formula & space group & case & theory & result \\
\hline
NaCuNb2O6 & C2/m & - & the study of doping limits (r2SCAN, against HSE06's band edges) & p-type dopability limit above the valence band edge 0.78 eV; n-type pinning energy below the CBM 1.18 eV \\
20 µm, 4×10¹⁵ cm⁻³ doped 2H-AlGaN2 drift layer & - & - & VASP (PBE) & electrical breakdown voltage 4170 V; critical electric field 2.91 MV/cm; log₁₀ tunnelling current density at breakdown -6.07 A/cm²; E_th for impact ionization by holes 4.01 eV \\
SnThBr6 & P-6 & indium-on-tin substitution (In_Sn) & r2SCAN+rVV10, against HSE06's band edges & donor CTL below the CB minimum 2.17 eV; acceptor level above the VBM 1.35 eV; distance of the deepest charge transition level from the closer band edge 1.35 eV \\
ThPb & Fm-3m & - & r²SCAN & enthalpy of formation -0.48 eV per atom \\